Computed values

(101) face of alpha-cristobalite SiO2 with 2.4 O-bound trimethylsilyl groups and 2.4 OH groups per square nanometre, N atom (in NH; bonded to H, and to C and Si of the surface; accepting an H bond from O, donating an H bond to O) of reacted NH (turned into CH4N (with CH3 from the slab, on Si)), adsorbate coverage of 0.61 per nm²; PBEsol ΔSCF on r2SCAN+rVV10 geometries (remark: not checked against measurements; one of several forms of this termination; other products may be lower); ΔBE(N 1s) vs. gas-phase NH3 (reference N bonded to 3 H) -1.93 eV
2H-AlN, (Ga_{Al}–Zr_{Al}) defect complex, charge +1, atom: N with 2 Al at 1.90 Å, 1 Ga at 1.97 Å and 1 Zr at 2.06 Å, 2.0 Å from the defect; PBEsol ΔSCF on r2SCAN geometries (remark: such values missed their lab check); N 1s XPS chemical shift relative to the defect-free host 0.69 eV
TiN(111) with a full NH adlayer extending the nitrogen sublattice, N atom (in NH3, which has no bond to the surface; bonded to 3 H; accepting an H bond from N, donating an H bond to N) of reacted NH2 (turned into NH3 (with H from the slab, with no bond to the surface)), adsorbate coverage of 1.08 per nm²; PBEsol ΔSCF on r2SCAN+rVV10 geometries (remark: not checked against measurements; an idealized termination; other products may be lower; a charge-transfer final state, so the main line may lie higher); work-function-corrected N 1s binding energy shift vs. N with 3 bonded H neighbours in NH3 vapour (Φ of the adsorbate-free surface added) -3.28 eV
Si3N4/Al0.25Ga0.75N stack with interfaces on the polar Al0.25Ga0.75N faces, N atom (bonded to 2 Si at 1.72 Å and 1 Ga at 1.90 Å; 2.8 Å from the defect's centre; 1.2 Å into the amorphous Si3N4 from the interface at the metal face (0001) of Al0.25Ga0.75N) at an N dangling bond (backed by two Si and one Ga) (charge 0; spin moment 1 μB; 1.3 Å into the amorphous Si3N4 from the interface at the metal face (0001) of Al0.25Ga0.75N) in a stack; r2SCAN ΔSCF on HSE06 geometries (remark: atoms' shifts narrowly missed their lab check; one small model of the interface; the mean of any spin-split line; the carrier is trapped on other atoms nearby); N 1s chemical shift relative to the same atom in the absence of the defect -0.04 eV
adsorbate-free Cu(111), N atom (bonded to 2 C and Ti; N-C 1.45 Å, N-Ti 1.94 Å) of intact adsorbed Ti(NMe2)4, adsorbate coverage of 0.67 per nm²; PBEsol ΔSCF on r2SCAN+rVV10 geometries (remark: not checked against measurements; the hole is probably overscreened in this small cell; a charge-transfer final state, so the main line may lie higher); N 1s binding energy shift with respect to N bound to 2 C and one Ti in gas-phase TDMAT (work function of the adsorbate-free surface added) 0.20 eV
hydroxylated α-Al2O3(0001) surface with 15.3 bridging OH groups per nm², N atom (in a molecule with no bond to the surface; bonded to C and N; accepting 2 H bonds from O) of intact adsorbed 1,2,4-triazole, adsorbate coverage of 0.73 per nm²; PBEsol ΔSCF on r2SCAN+rVV10 geometries (remark: not checked against measurements); core-level N 1s binding-energy shift (relative to N bonded to C and N in gaseous triazole) -1.40 eV
fluorinated monoclinic HfO2(-111) surface (18.3 F/nm²), N atom (bonded to N and C, and to Hf of the surface) of intact adsorbed benzotriazole, adsorbate coverage of 0.76 per nm²; r2SCAN ΔSCF on r2SCAN+rVV10 geometries (remark: not checked against measurements; the surface is metastable, as it has a lower form; a bond of the surface opens); core-level N 1s binding-energy shift (relative to N bonded to N and C in gaseous benzotriazole) 1.99 eV; initial-state part of the N 1s shift (relative to N bonded to N and C in gaseous benzotriazole) 3.43 eV; final-state (screening) part of the N 1s shift (relative to N bonded to N and C in gaseous benzotriazole) -1.44 eV
Ru(0001), with a quarter layer of O in hcp hollows (2×2), N atom (bonded to 2 C and Ta; one of 5 alike) of intact adsorbed Ta(NMe2)5, coverage 0.99 per nm²; r2SCAN ΔSCF on r2SCAN+rVV10 geometries (remark: not checked against measurements; the hole is probably overscreened in this small cell); core-level N 1s binding-energy shift (relative to N bonded to 2 C and Ta in gaseous Ta(NMe2)5, a mean over 5 such atoms, after adding the adsorbate-free surface's work function) 0.16 eV; final-state (screening) part of the N 1s shift (relative to N bonded to 2 C and Ta in gaseous Ta(NMe2)5, a mean over 5 such atoms, after adding the adsorbate-free surface's work function) -1.64 eV
beta-Si3N4, (Mg_{Si}–Si_{N}) defect complex, charge -1, on the N site with 3 Si at 1.73 Å, atom: N with 2 Si at 1.63 to 1.64 Å and 1 Mg at 1.94 Å, 1.9 Å from the defect; r2SCAN ΔSCF (remark: such values missed their lab check); N 1s XPS chemical shift vs. the equivalent site in the defect-free crystal -2.39 eV; N 1s XPS chemical shift vs. the mean of all nitrogen sites in the defect-free crystal -2.29 eV; initial-state term of ΔE_B(N 1s) (defective minus perfect crystal, same site) -2.22 eV; core-hole screening component of the nitrogen 1s XPS chemical shift vs. the same crystallographic site in the defect-free crystal -0.17 eV
pristine GaN(10-10), N atom (bonded to 2 C and Ti, and to Ga of the surface; one of 2 alike) of intact adsorbed Ti(NMe2)4, adsorbate coverage of 1.01 per nm²; PBEsol ΔSCF on r2SCAN+rVV10 geometries (remark: not checked against measurements; partly dissociated, with a bond stretched by over 18%); N 1s binding energy minus that of N bonded to 2 C and Ti in gas-phase Ti(NMe2)4 0.69 eV
bare Ge(100) in the p(2×2) buckled-dimer reconstruction, N atom (bonded to 2 C and Si) of intact adsorbed SiH(NMe2)3, adsorbate coverage of 0.78 per nm²; r2SCAN ΔSCF on r2SCAN+rVV10 geometries (remark: not checked against measurements); N 1s CLS (ref.: N bonded to 2 C and Si in SiH(NMe2)3 gas) 1.09 eV; initial-state contribution to the N 1s core-level shift relative to N bonded to 2 C and Si in gas-phase SiH(NMe2)3 2.39 eV; final-state (screening) part of the N 1s shift relative to N bonded to 2 C and Si in gaseous SiH(NMe2)3 -1.30 eV
anatase TiO2(001) hydroxylated to 4.7 terminal OH groups/nm², N atom (in C11H24N3Zr; bonded to 2 C and Zr; N-C 1.44 to 1.45 Å, N-Zr 2.02 Å) of reacted ZrCp(NMe2)3 (turned into C11H24N3Zr (with H from the slab, on O)), adsorbate coverage of 0.78 per nm²; PBEsol ΔSCF on r2SCAN+rVV10 geometries (remark: not checked against measurements; the real surface's full reconstruction is left out; other products may be lower); N 1s CLS relative to gas-phase ZrCp(NMe2)3 reference (N bonded to 2 C and Zr, mean over 3 atoms) 0.07 eV